[PET-OMat-S (machine-learned potential)] RuAl8 (space group I4/mmm) (remark: doubtful: the cell is unstable against strain in DFT): elastic constant C11 = 103.5 GPa, elastic constant C12 = 122.6 GPa, elastic constant C13 = 83.80 GPa, elastic constant C33 = 150.3 GPa, elastic constant C44 = -1.68 GPa
[MACE-MPA-0 (machine-learned potential)] PbSn4S5 (space group #79): elastic constant C11 = 96.25 GPa, elastic constant C12 = 30.86 GPa, elastic constant C13 = 16.68 GPa, elastic constant C33 = 67.84 GPa, elastic constant C44 = -90.94 GPa